Calculated properties

- RuSi2 [I4/mcm]: SevenNet-0 (machine-learned potential) (remark: without LO-TO splitting) top optical phonon 379 cm⁻¹
- InAl3PSb3 [Pmm2]: GGA-PBEsol (remark: without LO-TO splitting) top optical phonon 364 cm⁻¹
- Na2GeMoN4 [I-4], under uniaxial strain of +1.6% in the [001] direction, other dimensions fixed: GGA-PBEsol (remark: without LO-TO splitting) top optical phonon 954 cm⁻¹
- KInH2F4 [I422]: vdW-DF2 (remark: without LO-TO splitting) top optical phonon 1310 cm⁻¹
- gold aluminum sulfide (AuAlS2) [C2/c], biaxially strained by -1.5% in the (001) plane: GGA-PBEsol (remark: without LO-TO splitting) top optical phonon 456 cm⁻¹
- Sr3Ga2S6 [I4/mmm]: r²SCAN (remark: without LO-TO splitting) top optical phonon 409 cm⁻¹
- Ti2SSe3 [P-3m1]: rVV10 (remark: without LO-TO splitting) top optical phonon 337 cm⁻¹
- strontium indium oxide (SrIn2O4) [Pnma], biaxially strained by +0.8% in the (001) plane: r²SCAN (remark: without LO-TO splitting) top optical phonon 605 cm⁻¹
- Ag2H6As2IBr [Pm]: r2SCAN+D4 (remark: without LO-TO splitting) top optical phonon 2259 cm⁻¹
- Ta2Zr3 [Fmmm], on the lattice of Ta2Nb3: GGA-PBEsol (remark: without LO-TO splitting) top optical phonon 180 cm⁻¹
- Sn2GeSTe2 [P3m1], at 2 GPa: r²SCAN (remark: without LO-TO splitting) top optical phonon 207 cm⁻¹
- sodium lithium titanium sulfide (NaLi3TiS4) [P-43m]: GGA-PBEsol (remark: without LO-TO splitting) top optical phonon 498 cm⁻¹
- TiTaCu intermetallic [P4/nmm]: EAM (force field) (remark: without LO-TO splitting) top optical phonon 243 cm⁻¹
- MgAuCuGa [F-43m]: HSE06 (remark: without LO-TO splitting) top optical phonon 254 cm⁻¹
- Hg4Zn2S3Se3 [P3m1]: Stillinger-Weber (force field) (remark: without LO-TO splitting) top optical phonon 415 cm⁻¹
- MoRh [P4/mmm]: vdW-DF2 (remark: without LO-TO splitting) top optical phonon 166 cm⁻¹